First-principles data

DFT (r2SCAN) run on Cr3Se2S2 (C2/m) finished: magnetic moment = 1.43 μ_B/atom
r2SCAN+rVV10 run on C4H9NO4S (Pc, No. 7) finished: elastic stiffness C44 = 17.9 GPa, elastic stiffness C55 = 11.1 GPa, elastic stiffness C66 = 8.3 GPa, elastic stiffness C15 = -2.1 GPa, elastic stiffness C25 = 6.4 GPa, elastic stiffness C35 = -1.0 GPa
DFT (r2SCAN) run on Co4NiPt (Pmmm) finished: average net Bader charge per Co atom = 0.21 e, average net Bader charge per Ni atom = -0.13 e, average net Bader charge per Pt atom = -0.69 e
r2SCAN shifted to the HSE06 gap run on Ca6ZrO8 (Fm-3m, No. 225) finished: direct absorption onset at α = 10 μm⁻¹ = 6.22 eV, direct absorption coefficient at 589 nm = 0.00 per μm, theoretical maximum power conversion efficiency of a 0.5 μm thick solar cell from direct absorption = 0.0 %
DFT (r2SCAN) run on TiVAs (Pnma, No. 62) finished: worst-axis resistivity scaling figure of merit ρ0 × λ = 26.6 ×10⁻¹⁶ Ω m²
r2SCAN+rVV10 run on PbGe2Cl6 (C2/c, No. 15) finished: average net Bader charge per Pb atom = 1.32 e, average net Bader charge per Ge atom = 1.16 e, average net Bader charge per Cl atom = -0.61 e
DFT (r2SCAN) run on La7Pt2Ag (P4/mbm) finished: formation energy = -0.62 eV per atom
hybrid DFT (HSE06) run on C12H11ClN4O (P-1, No. 2) finished: calculated minimum direct band gap = 3.65 eV, calculated band gap including spin-orbit coupling = 3.60 eV
DFT (r2SCAN) run on Co4ZnGa3 (R-3m, No. 166) finished: elastic stiffness C11 = 314 GPa, elastic stiffness C12 = 98.6 GPa, elastic stiffness C13 = 75.4 GPa, elastic stiffness C33 = 337 GPa, elastic stiffness C44 = 83.5 GPa, elastic stiffness C14 = -33.0 GPa
DFT (r2SCAN) run on V2CrFe (P4/mmm, No. 123) finished: electronic DOS at the Fermi energy = 0.55 per eV per atom
DFT (r2SCAN) run on TaNb5Mo6 (Immm) finished: free-carrier plasma energy without interband screening = 7.96 eV, minimum principal-axis bare plasma energy ħω_p,min = 7.72 eV, ħω of the lowest plasmon = 11.01 eV, −Re(ε)/Im(ε) at a wavelength of 633 nm = 0.17, solar energy absorption of an opaque layer = 32 %, T_vis of a 10 nm film = 21 %
DFT (r2SCAN) run on LiAc2Pt4Si3 (P-4m2, No. 115) finished: wavelength of the reflectance dip = 420 nm, R at the reflectance dip = 28 %
r2SCAN+rVV10 shifted to the HSE06 gap run on C6H6BrCuNO4 (P21/c, No. 14) finished: n(0) = 1.76, electronic part of the relative permittivity (εel) = 3.09, 589 nm refractive index = 1.80, Δn(λ → ∞) = 0.213, birefringence Δn at 589 nm = 0.244, Abbe no. = 25
DFT (r2SCAN) run on YSc2PtGa3Ge2 (Amm2) (remark: metallic, and in good metals electrons carry most of the heat) finished: K/G = 2.23, longitudinal elastic wave velocity (vl) = 4.63 km s⁻¹, transverse acoustic velocity = 2.45 km s⁻¹, average elastic wave velocity vm = 2.74 km s⁻¹, Debye temp. = 310 K, minimum phonon thermal conductivity = 0.77 W m-1 K-1
DFT (r2SCAN) run on HfZrAuC (R3m) finished: local magnetic moment on Hf = 0.04 Bohr magnetons, local magnetic moment on Zr = 0.16 Bohr magnetons, local magnetic moment on Au = 0.06 Bohr magnetons
r2SCAN+rVV10 run on Ag2P2O5F2 (C2/c, No. 15) finished: elastic stiffness C44 = 5.8 GPa, elastic stiffness C55 = 16.3 GPa, elastic stiffness C66 = 11.0 GPa, elastic stiffness C15 = -2.7 GPa, elastic stiffness C25 = -3.9 GPa, elastic stiffness C35 = -4.9 GPa